First-principles data

With rev-vdW-DF2//r²SCAN+rVV10, we obtain for the reaction C11H19O2* + H2O → Hthd + OH* at a full inhibitor layer of 2,2,6,6-tetramethyl-3,5-heptanedione (enol) (bound by Hthd → C11H19O2* + ½ H2; 1.3 per nm²) on bare Cu(111) (1.48 nm² cell) (remark: r2SCAN+rVV10 missed its lab check on layers' densities and losses) an apparent barrier (transition state vs. separated reactants) of -0.34 eV, a reaction energy before product desorption, relative to the separated reactants of -0.37 eV, an overall reaction energy, separated reactants to separated products of 0.37 eV and a product desorption energy of 0.74 eV.